Q: What does r2SCAN+rVV10 give for cubic KOsO₃?
A: The calculated bandgap is 0.44 eV.

Q: What does r2SCANh give for Ra₂ZrTiO₆ (Amm2, No. 38)?
A: The calculated bandgap is 4.24 eV.

Task: estimate the hybrid DFT (HSE06) result for Li₅MnN₄ (P4̄m2, No. 115).
Answer: calculated bandgap 1.88 eV

Task: estimate the HSEsol result for Cs2PdAs2 (Cmcm).
Answer: calculated bandgap 1.41 eV

Task: estimate the DFT (r2SCAN) result for Be2B2O5 (C2/c).
Answer: calculated bandgap 7.09 eV

Task: estimate the hybrid DFT (HSE06) result for trilithium hexafluoroaluminate (C2/m, No. 12).
Answer: calculated bandgap 10.59 eV

Task: estimate the DFT (r2SCAN) result for Na₃AgBi₂O₆ (C2, No. 5).
Answer: calculated bandgap 1.65 eV

Q: What does hybrid DFT (HSE06) give for Cs₂ScAlS₄ (C2, No. 5)?
A: The calculated bandgap is 4.00 eV.

Q: What does r2SCANh give for ferric arsenate (Cmcm, No. 63)?
A: The calculated bandgap is 2.88 eV.

Q: What does hybrid DFT (HSE06) give for Tl₄HgTe₂Se (Iba2, No. 45)?
A: The calculated bandgap is 0.54 eV.

Task: estimate the DFT (r2SCAN) result for LuVOs₂ (Pm3̄m, No. 221).
Answer: calculated bandgap 0.00 eV

Q: What does hybrid DFT (HSE06) give for CuCdPS₄ (I4̄, No. 82)?
A: The calculated bandgap is 3.11 eV.

Task: estimate the hybrid DFT (HSE06) result for Sr₂HoNbO₆ (I4/m, No. 87) (remark: 4f levels left out).
Answer: calculated bandgap 5.00 eV

Q: What does r2SCAN+U give for Li₄AlSbO₆ (C2, No. 5)?
A: The calculated bandgap is 4.93 eV.

Q: What does DD-r2SCANH with spin-orbit coupling give for HfSiO4 (I41/amd)?
A: The calculated bandgap is 8.69 eV.
As measured, HfSiO4 (amorphous) has a band gap of 6.0 eV.

Task: estimate the r2SCAN+U result for Fe₂OF₃ (Amm2, No. 38).
Answer: calculated bandgap 0.81 eV